Computed values

The reaction N-H* + Ru(C6H6)(chd) → N-Ru(C6H6)(chd·H)* (Ru(C6H6)(chd) = (benzene)(1,3-cyclohexadiene)ruthenium) on AlN(0001) surface terminated by NH2 on three quarters of the top Al and by NH3 on the remaining quarter (1.00 nm² cell) was studied in r²SCAN+rVV10 (remark: not checked against measurements; includes a surface proton's move; the polar slab has an unscreened field), where its reaction energy to the adsorbed products relative to the separated reactants (annealed surface) equals 0.63 eV. Within PBE0-D3(BJ)//ωB97X-D3(BJ), cleavage of the Al(NH2)–NH2 bond in gas-phase Al(NH2)2 (remark: not checked against measurements) is found to have a dissociation energy at 0 K of 2.67 eV. Within rev-vdW-DF2 with spin-orbit coupling, an AbC BcA-stacked parallel HfSe2-on-ZrSe2 heterobilayer (sites lettered from the bottom, anions in capitals, strained to a common lattice) (remark: not checked against measurements; rough, as the gap is nearly or fully closed) is found to have a theoretical bandgap energy of 0.1 eV. Within optB88-vdW//r²SCAN+rVV10, the reaction CF3C2H4SH → C3H4F3S* + H* (by S-H scission, on the surface's metal atoms) on bare TiN(100) surface (1.16 nm² cell) (remark: not checked against measurements) is found to have a reaction energy with the products still adsorbed, referenced to the separated reactants of -1.26 eV. Within RPBE-D3//r²SCAN+rVV10, CH4 on NH2/H-terminated Si(100)-(2×1), one of each per dimer, with the NH2 groups all on one side of the dimer row (coverage 0.85 per nm², intact) (remark: not checked against measurements) is found to have an adsorption energy, negative when adsorption is favourable of -0.15 eV. An O atom (bonded to 3 In and 1 Zn; to 4 In and 1 Zn without the defect; 3.32 Å from the defect) at an O vacancy (charge 0; the missing O was bonded to 4 In; nearest metals In at 1.8 Å, In at 2.0 Å, In at 2.8 Å, In at 2.8 Å and In at 3.7 Å) in indium zinc oxide (amorphous, 5 In per 1 Zn) was studied in HSE06 on r²SCAN geometries (remark: such values missed their lab check; a learned potential made the glass; the structure isn't a minimum in HSE06; it may ionize in a larger cell; includes a lasting rearrangement of the glass), where its ¹⁷O quadrupolar coupling constant C_Q equals -1.97 MHz. oxygen vacancy with incorporated hydrogen near the interface between amorphous HfO2 and the amorphous InGaZn4O7 beneath it (0.1 Å into the amorphous InGaZn4O7 from interface 2) was studied in HISS (remark: one site in one model; shallow levels aren't counted; the passivant doesn't stay bonded at the defect; includes a wider rearrangement of the stack; its depth differs with its charge), where its stable defect charge from VBM to CBM of amorphous InGaZn4O7 equals 3 e. Within r²SCAN on r²SCAN+rVV10 geometries, intact adsorbed WF6 on a-Si3N4 with 4.3 NH2/nm² and 4.3 NH/nm² (coverage 0.86 per nm²) (remark: one small patch, and a learned potential made the glass; the surface is metastable, as it has a lower form; partly dissociated, with a bond stretched by over 18%) is found to have a vacuum level (VL) shift due to the adsorbate, referenced to the adsorbate-free surface of 1.16 eV. Within transition-state theory on ωB97M-V//r²SCAN+rVV10, the reaction OH* + ethanedithiol → C2H5S2* + H2O (ethanedithiol = 1,2-ethanedithiol) on amorphous HfO2 film surface with an areal OH density of 6.7/nm² (1.19 nm² cell, gas at 10 Pa) (remark: r2SCAN+rVV10 missed its lab check on sticking probabilities; a lower path may exist; one patch of a glass that a learned potential made) is found to have an Arrhenius activation energy E_a with the adsorbed state as initial state, T = 250 °C of 0.64 eV, a base-10 logarithm of the unimolecular rate constant from the adsorbed state in s⁻¹ at 250 °C of 6.3 and a log10 of the reaction probability per surface collision at 250 °C of -1.1. Within r²SCAN+rVV10, a supported Pt2 cluster on the bare (10-10) facet of ZnO in the wurtzite (B4) structure (unreacted with the surface) (remark: this method missed its lab check) is found to have an energy of the heaped or upright form less the flat-lying form of 1.06 eV. A free-standing [110] nanowire (d = 0.62 nm) of copper dialuminide [I4/mcm] (18 atoms per repeat, as Al12Cu6) was studied in RPBE on rescaled r²SCAN geometries (remark: run without spin, though it may be magnetic), where its N(E_F) equals 0.646 states/(eV atom). An O atom (bonded to 2 In, 1 Ga and 1 Zn; 3.02 Å from the defect) at an O vacancy holding one H (charge -1; as H on metal; the missing O was bonded to 1 Ga and 3 Zn; nearest metals Zn at 1.8 Å, Zn at 1.9 Å, Zn at 2.0 Å, Ga at 3.0 Å and In at 3.3 Å) in InGaZnO4 with an amorphous structure was studied in r²SCAN (remark: such values missed their lab check; a learned potential made the glass; it may ionize in a larger cell; metals trap two of the electrons, and in HSE06 such forms are almost never as stable as charge +1), where its ¹⁷O quadrupolar coupling constant C_Q equals -1.68 MHz and its quadrupolar asymmetry equals 0.35. A Zr atom (bonded to 4 Cl, and to 2 Si and 2 Ti of the surface) of intact adsorbed ZrCl4 on bare C54-TiSi2(001) (coverage 0.64 per nm²) was studied in r²SCAN ΔSCF on r²SCAN+rVV10 geometries (remark: its lab check passed, but had no case like this; the thin slab distorts; the surface is metastable, as it has a lower form; partly dissociated, with a bond stretched by over 18%; its calibration, in a metal, may not carry over; less sure for a transition metal in a compound), where its Zr 3d5/2 binding energy (referenced to the Fermi level, calibrated to one measured line) equals 179.73 eV. A C atom (bonded to 3 H and P; one of 3 alike) of gaseous trimethylphosphine (PMe3) (isolated molecule) was studied in r²SCAN+rVV10, where its r(C-H) equals 1.09 angstrom and its r(C-P) equals 1.84 angstrom. An In atom (neighbours O at 2.07, 2.09, 2.21 and 2.37 Å; H at 1.78 Å; nearest metal Zn at 3.15 Å; 1.78 Å from the defect) at an O vacancy holding two H (charge 0; as two H on metals; the missing O was bonded to 3 In and 1 Zn; nearest metals In at 2.1 Å, In at 2.2 Å, Zn at 2.3 Å, In at 3.1 Å and In at 3.2 Å) in In-Ga-Zn oxide (amorphous, 10:1:1 metal atomic ratio) was studied in LAK on r²SCAN geometries (remark: such values missed their lab check, which had only other elements; a learned potential made the glass), where its ¹¹⁵In C_Q equals 236 MHz and its quadrupolar asymmetry equals 0.32. *SiHCl3 → *SiCl3 + *H on CoSi2(111) (Si-terminated) was studied in harmonic transition-state theory on rev-vdW-DF2 (remark: this method missed its lab check on barriers), where its log10 of the rate constant of the forward reaction in s⁻¹ at 200 °C equals 6.7, its log10 of the rate constant of the forward reaction in s⁻¹ at 300 °C equals 7.7, its log10 of the rate constant of the forward reaction in s⁻¹ at 400 °C equals 8.4, its base-10 logarithm of the per-site reverse rate constant in s⁻¹ at 300 °C and unit coverages equals -0.9 and its log10 of the probability of reaction per surface impingement from the gas at 300 °C equals -5.2. Within ωB97M-V//PBE0-D3(BJ), the gas-phase reaction Mg(NEt2)2 + NH3 → Mg(NH2)(NEt2) + HNEt2 (remark: not checked against measurements; the saddle lies below the separated products; the reactants first form a complex; the barrier from the reactants' complex may be much higher) is found to have a single-step enthalpy of the transition state relative to separated reactants at 298 K of -45.7 kJ mol⁻¹, a ΔG‡ (298 K, 1 bar), one step, relative to separated reactants of 3 kJ mol⁻¹, a ΔG‡ (500 K, 1 bar), one step, relative to separated reactants of 35 kJ mol⁻¹ and a ΔG‡ (700 K, 1 bar), one step, relative to separated reactants of 67 kJ mol⁻¹. Within BEEF-vdW + harmonic transition-state theory on rescaled rev-vdW-DF2 geometries and vibrations, outward diffusion of F at the stepped Mo(321) surface (1.8 F atoms/nm², from its most stable site up to 2.15 Å deep to that on the surface) (remark: not checked against measurements; a host atom moved far off its site) is found to have a log₁₀[k(200 °C)/s⁻¹] of 8.9, a log₁₀[k(300 °C)/s⁻¹] of 9.5 and a log₁₀[k(400 °C)/s⁻¹] of 10.0. the reaction Ru(Me-amd)(CO)2* → Ru(Me-amd)(CO)* + CO* on Ru/Si-terminated CsCl-type RuSi(110) (Me-amd: N,N'-dimethylacetamidinate) was studied in rev-vdW-DF2, where its d(Ru–C) at the transition state for the bond being cleaved equals 2.50 angstrom, its ν‡ (magnitude of the imaginary frequency, fixed slab) equals 100 cm^-1, its net Bader charge on the adsorbate in the activated complex equals -0.57 e and its zero-point energy contribution to the forward activation barrier equals -0.10 eV. Within transition-state theory on ωB97M(2)//PBE0-D3(BJ) with Lindemann falloff, the gas-phase reaction AlH2(Me-amd) → AlH(CH3NC(CH2)NCH3) + H2 (Me-amd: N,N'-dimethylacetamidinate) (remark: the same calculation in ωB97M-V missed its lab check on main-group rates) is found to have a log10 k (s⁻¹) at 300 °C in 100 Pa N2 of -8.5. Within ωB97M-V//ωB97X-D3(BJ), the gas-phase dissociative electron attachment e⁻ + CH2CHO → HCO⁻ + CH2 (parent molecule: vinoxy radical) (remark: not checked against measurements) is found to have an E_th (thermochemical, 0 K) of 3.93 eV. Within rev-vdW-DF2, interstitial tungsten embedded within a suspended 2H-phase WSe2 monolayer subjected to 4% equibiaxial tension (remark: not checked against measurements) is found to have a formation enthalpy of the neutral defect with respect to bcc W of 3.30 eV, an E^f(q = 0) at the W-rich limit of 3.30 eV and an E^f(q = 0) at the Se-rich limit of 4.65 eV. Within PBEsol + transition-state theory with r²SCAN vibrations, Ni2Si [Pnma] (0.2 at.% excess Ni) (remark: the same calculation in r2SCAN missed its lab check on diffusion in compounds; a lower path may exist) is found to have a diffusion activation energy Q in the a direction at 300 °C for net transport of entire formula units (not tracer diffusion) of 2.64 eV, a lg(D_∥a/(cm²/s)) for net, non-tracer transport of complete formula units, T = 100 °C of -37.8, a lg(D_∥a/(cm²/s)) for net, non-tracer transport of complete formula units, T = 300 °C of -25.4 and a lg(D_∥a/(cm²/s)) for net, non-tracer transport of complete formula units, T = 400 °C of -22.0. gaseous HfCl3I⁻ (doublet, anion of: trichloroiodohafnium) was studied in ωB97X-D3(BJ), where its centre-to-ligand Hf–Cl distance equals 2.408 angstrom, its hafnium–iodine distance equals 2.768 angstrom, its smallest chlorine–hafnium–chlorine angle equals 98 °, its maximum Cl-Hf-Cl angle equals 138 °, its smallest chlorine–hafnium–iodine angle equals 96 ° and its largest Cl–Hf–I bond angle equals 138 °. Within harmonic transition-state theory on RPBE//rev-vdW-DF2, the reaction Co(iPr-amd)2* + H* → Co(iPr-amd)* + HiPr-amd* on Al/Co-terminated CoAl(110) (HiPr-amd: N,N'-diisopropylacetamidine, iPr-amd: N,N'-diisopropylacetamidinate) (remark: the program warned about an electronic state) is found to have a log10(k_f/s⁻¹) at 200 °C, per site at unit coverages of -16.0, a log10(k_f/s⁻¹) at 300 °C, per site at unit coverages of -11.3, a log10(k_f/s⁻¹) at 400 °C, per site at unit coverages of -8.0 and a base-10 logarithm of the per-site reverse rate constant in s⁻¹ at 300 °C and unit coverages of -13.2. A cobalt substitutional on silicon in 4H-carborundum [P6_3mc] (on the hexagonal site of Si, net spin 4 μB at charge -1 and 3 μB at charge -2) was studied in HSE06 + one-dimensional multiphonon theory (remark: the spin is unsure; from an extrapolated curve; other routes probably dominate; such values missed their lab check badly, and real capture can be far faster), where its direct multiphonon hole capture cross-section at 300 K, charge state -2 equals 1.1e-24 cm², its direct multiphonon hole capture cross-section at 150 K, charge state -2 equals 1.4e-24 cm², its direct multiphonon hole capture cross-section at 450 K, charge state -2 equals 1.8e-24 cm², its direct multiphonon hole capture coefficient at 300 K for the defect in charge state -2 equals 9.9e-18 cm³/s and its thermal activation energy of σ_p near 300 K, hole capture by the defect in charge state -2 equals 0.01 eV. Within scalar-relativistic r²SCAN, an isolated pair of neutral Li and Ir atoms (lowest electronic state found, relative to the separate atoms) (remark: not checked against measurements; lacks spin-orbit coupling, which matters here) is found to have an interaction potential at an internuclear distance of 1.3 Å of 5.924 eV, an interaction potential at an internuclear distance of 1.4 Å of 3.300 eV, an interaction potential at an internuclear distance of 1.5 Å of 1.569 eV, an interaction potential at an internuclear distance of 1.6 Å of 0.339 eV, an interaction potential at an internuclear distance of 1.8 Å of -1.348 eV and an interaction potential at an internuclear distance of 2 Å of -2.217 eV. Within r²SCAN, fcc Rh Σ3(111)[1-10] symmetrical tilt grain boundary with W solute (one solute atom per 0.75 nm²) (remark: only its sign was checked against measurements; the host has moments that may be an artifact) is found to have a change in Griffith work of interfacial separation per solute atom (Rice-Wang, negative if embrittling), solute at the energetically preferred site on either fracture surface of -0.30 eV and a change in work of separation per unit area (solute at its most stable site on either fracture surface) of -0.06 J m⁻². Within rev-vdW-DF2, cobalt monosilicide(110) [P2_13] (outer planes as cut: Si/Si/CoSi/Co at depths of 0.0/0.4/1.0/1.6 Å) (remark: not checked against measurements) is found to have a surface energy σ (at mid-range chemical potentials) of 2.4 J m⁻², a surface energy σ (Si-poor limit) of 2.6 J m⁻² and a surface energy σ (Si-rich limit) of 2.1 J m⁻². Within r²SCAN ΔSCF, a metal with a share of the trapped electrons at interstitial H (charge -1; with two electrons trapped on metals) in amorphous In-Ga-Zn oxide (In:Ga:Zn = 2:2:1) (remark: not checked against measurements; a learned potential made the glass; some sites may ionize in a larger cell; some sites aren't minima in HSE06; some sites include a lasting rearrangement of the glass; most sites are probably less stable than at charge +1) is found to have a Ga 2p binding energy shift scatter (1σ, 10 sites where the selected atom is Ga) of 0.11 eV, an In 3d binding energy shift scatter (1σ, 39 sites where the selected atom is In) of 0.23 eV and a Zn 2p binding energy shift scatter (1σ, 6 sites where the selected atom is Zn) of 0.07 eV. Within scalar-relativistic LDA, a pair of neutral Br and Cs atoms in vacuum (lowest electronic state found, relative to the separate atoms) (remark: not checked against measurements) is found to have an interaction potential at an internuclear distance of 0.3 Å of 11115.1 eV, an interaction potential at an internuclear distance of 0.35 Å of 7578.5 eV, an interaction potential at an internuclear distance of 0.4 Å of 5221.9 eV, an interaction potential at an internuclear distance of 0.45 Å of 3696.0 eV, an interaction potential at an internuclear distance of 0.5 Å of 2713.4 eV and an interaction potential at an internuclear distance of 0.6 Å of 1571.2 eV. Within PBE0-D3(BJ), the gas-phase reaction As(NiPr2)3 → AsH(NiPr2)2 + iPrN=CMe2 is found to have an absolute value of the TS imaginary frequency of 592 cm^-1, a r‡(C···H), breaking of 1.223 angstrom, a r‡(As···N), breaking of 2.290 angstrom and a forming As-H bond length in the transition state of 1.920 angstrom.